Within DFT-r2SCAN, As2BaCu6 (P4/mmm, #123) is found to have a bare Drude plasma energy of 4.45 eV, a lowest principal unscreened plasma frequency of 3.63 eV, a lowest plasmon energy ħω_pl of 12.76 eV, a solar-weighted absorptance of an optically thick sample of 48 %, a T_vis of a 10 nm film of 35 % and a bandwidth of hyperbolic dispersion of 0.00 eV.